Simulation summary

Q: What does r²SCAN+rVV10 give for the band of the wag of NH2 bonded to Hf and Si (the 3rd highest in wavenumber of 3 such; one mode per cell) at the reacting site after the step N-H* + HfCl4 → N-HfCl3* + HCl on β-Si₃N₄(0001) with 6.0 NH₂/nm² and 6.0 NH/nm² (1.5 nm² supercell) (remark: the product may have lower forms; less sure, as it couples to atoms that were held)?
A: The fraction of the band's vibrational character from the assigned motion is 76 %.

Q: What does r²SCAN+rVV10 give for the band of the rock of CH3 bonded to Si (mixed with the antisymmetric Si-C stretch of CH3 bonded to Si; the 2nd highest in wavenumber of 3 such; 2 modes per cell) at the reacting site after the step O-H* + SiMe3(NMe2) → O-SiMe3* + HNMe2 on OH/H-terminated GaAs(110) (one OH on each surface Ga, one H on each surface As) (1.4 nm² supercell) (remark: the product may have lower forms)?
A: The fraction of the band's vibrational character from the assigned motion is 61 %.

Q: What does r²SCAN+rVV10 give for the band of the bend of OH bonded to Si (mixed with the Si-O stretch of OH bonded to Si; motion of the slab's own bonds; the higher in wavenumber of 2 such; one mode per cell) at the reacting site before the step O-HfCl3* + glycol → O-HfCl2(OCH2CH2OH)* + HCl (earlier: HfCl4 binds at O-H and loses Cl as HCl) on α-cristobalite SiO2(101) with 4.9 single silanols per nm² (1.6 nm² cell)?
A: The fraction of the band's vibrational character from the assigned motion is 47 %.

Q: What does r²SCAN+rVV10 give for the band of the bend of OH bonded to two Hf (mixed with the antisymmetric Hf-O stretch of OH bonded to two Hf; symmetric Hf-O stretch of OH bonded to two Hf; the 4th highest in wavenumber of 5 such; one mode per cell) at the reacting site before the step O-H* + HfCl4 → O-HfCl3* + HCl on hydroxylated monoclinic HfO₂(001) (bridging OH density 7.6 nm⁻²) (1.1 nm² supercell) (remark: less sure, as it couples to atoms that were held)?
A: The fraction of the band's vibrational character from the assigned motion is 39 %.

Task: estimate the r²SCAN+rVV10 result for the band of the bend of CH bonded to two C (mixed with the C-C stretch of CH bonded to two C; the 4th highest in wavenumber of 9 such; one mode per cell) at the reacting site after the step Si-H* + SiPh(OMe)3 → Si-SiPh(OMe)2* + MeOH on H-passivated Si(100)-2×1 surface made up of H–Si–Si–H dimers (1.2 nm² supercell) (remark: the product may have lower forms).
Answer: fraction of the band's vibrational character from the assigned motion 51 %

Task: estimate the r²SCAN+rVV10 result for the band of the bend of OH bonded to Si (mixed with the Si-O stretch of OH bonded to Si; motion of the slab's own bonds; one mode per cell) at the reacting site before the step O-H* + SiMe3(NMe2) → O-SiMe3* + HNMe2 on Si₀.₅Ge₀.₅(100) with OH on the Si atom and H on the Ge atom of every dimer, alternating sides along the row (1.2 nm² supercell) (remark: one random arrangement of the alloy).
Answer: fraction of the band's vibrational character from the assigned motion 42 %

Task: estimate the r²SCAN+rVV10 result for the band of the skeletal bend at C bonded to O and Ru (mixed with the symmetric Ru-C stretch of C bonded to O and Ru; skeletal bend at Ru bonded to three Al and six C; the highest in wavenumber of 3 such; 2 modes per cell) at the reacting site after the step Ru(dmbd)(CO)3 → Ru(dmbd)(CO)2* + CO* (dmbd = 2,3-dimethylbutadiene) on uncovered (111) face of aluminum (1.1 nm² supercell) (remark: the product may have lower forms).
Answer: fraction of the band's vibrational character from the assigned motion 42 %

Q: What does r²SCAN+rVV10 give for the band of the rock of CH3 bonded to Al (the lower in wavenumber of 2 such; 2 modes per cell) at the reacting site after the step O-H* + AlMe3 → O-AlMe2* + CH4 on amorphous InGaZnO4 with 6.9 OH per nm² (1.2 nm² cell) (remark: one small patch, and a learned potential made the glass; the product may have lower forms)?
A: The fraction of the band's vibrational character from the assigned motion is 68 %.

Task: estimate the r²SCAN+rVV10 result for the band of the antisymmetric Mo-F stretch of F bonded to Mo (mixed with the bend of OH bonded to two Al; the higher in wavenumber of 2 such; 2 modes per cell) at the reacting site after the step O-H* + MoF6 → O-MoF5* + HF on hydroxyl-terminated α-Al₂O₃(0001) (15.3 μ-OH/nm²) (1.4 nm² supercell) (remark: the product may have lower forms; less sure, as it couples to atoms that were held).
Answer: fraction of the band's vibrational character from the assigned motion 61 %

Q: What does r²SCAN+rVV10 give for the band of the bend of CH bonded to two C and Pt (mixed with the bend of CH bonded to two C and Ir; the 4th highest in wavenumber of 4 such; one mode per cell) at the reacting site after the step Pt(MeCp)Me3 → Pt(MeCp)Me2* + Me* on uncovered (111) face of iridium (1.0 nm² supercell) (remark: other bonds also changed, which the equation doesn't show; the product may have lower forms)?
A: The fraction of the band's vibrational character from the assigned motion is 44 %.

Q: What does r²SCAN+rVV10 give for the band of the torsion of CH3 bonded to N (mixed with the skeletal bend at Hf bonded to two Ge and three N; 4 modes per cell) at the reacting site after the step Hf(NMe2)4 → Hf(NMe2)3* + NMe2* on adsorbate-free Ge(100) with tilted dimers in a p(2×2) arrangement (1.3 nm² supercell) (remark: the product may have lower forms)?
A: The fraction of the band's vibrational character from the assigned motion is 56 %.

Task: estimate the r²SCAN+rVV10 result for the band of the bend of CH bonded to two C and two Mo (mixed with the C-C stretch of CH bonded to two C and two Mo; C-C stretch of CH bonded to two C and Mo; the 2nd highest in wavenumber of 7 such; one mode per cell) at the reacting site before the step C5H5* + H* → CpH (earlier: CpH dissociates at a bond to H) on uncovered (110) face of molybdenum (1.1 nm² supercell).
Answer: fraction of the band's vibrational character from the assigned motion 52 %

Q: What does r²SCAN+rVV10 give for the band of the in-plane vibration of H bonded to three Ru (mixed with the up-and-down vibration of H bonded to three Ru; the higher in wavenumber of 2 such; 3 modes per cell) at the reacting site before the step SiH2* → SiH* + H* (earlier: SiH4 dissociates at its bond to H, then the fragment gives H to the face) on bare Ru(0001) (1.0 nm² cell) (remark: one H had left the Si atom beforehand, which the equation doesn't show)?
A: The fraction of the band's vibrational character from the assigned motion is 76 %.

Task: estimate the r²SCAN+rVV10 result for the band of the bend of CH bonded to two C and Cu (mixed with the bend of CH bonded to two C and Ru; the 6th highest in wavenumber of 8 such; one mode per cell) at the reacting site after the step RuCp2 → Ru(C5H5)* + C5H5* on bare Cu(111) (0.9 nm² cell) (remark: the product may have lower forms).
Answer: fraction of the band's vibrational character from the assigned motion 43 %

Q: What does r²SCAN+rVV10 give for the band of the Hf-Cl stretch of Cl bonded to Hf (one mode per cell) at the reacting site after the step HfCl3* → HfCl2* + Cl* (earlier: HfCl4 dissociates at its bond to Cl) on clean monoclinic ZrO₂(1̄11) surface (1.3 nm² supercell) (remark: the product may have lower forms; less sure, as it couples to atoms that were held)?
A: The fraction of the band's vibrational character from the assigned motion is 62 %.

Q: What does r²SCAN+rVV10 give for the band of the skeletal bend at CH bonded to two C and Co (mixed with the Co-C stretch of CH bonded to two C and Co; the lower in wavenumber of 2 such; one mode per cell) at the reacting site after the step aniline → NHPh* + H* (aniline dissociates at a bond to H) on uncovered (0001) face of cobalt (0.8 nm² supercell) (remark: the product may have lower forms)?
A: The fraction of the band's vibrational character from the assigned motion is 36 %.

Task: estimate the r²SCAN+rVV10 result for the band of the bend of CH bonded to two C and three W (mixed with the skeletal bend at CH bonded to two C and three W; bend of CH bonded to two C and two W; the 3rd highest in wavenumber of 3 such; one mode per cell) at the reacting site after the step RuCp2 → Ru(C5H5)* + C5H5* on bare W(110) (1.1 nm² cell) (remark: the product may have lower forms).
Answer: fraction of the band's vibrational character from the assigned motion 31 %

Q: What does r²SCAN+rVV10 give for the band of the skeletal bend at N bonded to two C and two Rh (mixed with the skeletal bend at Rh bonded to N and 9 Rh; the lower in wavenumber of 2 such; one mode per cell) at the reacting site before the step NMe2* + H* → HNMe2 (earlier: HNMe2 dissociates at a bond to H) on uncovered (111) face of rhodium (1.0 nm² supercell)?
A: The fraction of the band's vibrational character from the assigned motion is 52 %.